Compound; System; Theory; Remark; Energy required for desorption of the etch product [eV]
YF3(010); reaction Y(hfac)3* → Y vacancy + Y(hfac)3(g) at a top Y atom (originally bonded to 8 F), 1.66 nm² cell; rev-vdW-DF2//r2SCAN+rVV10; "not checked against measurements; a state may be metastable; crowded by its periodic images"; 2.58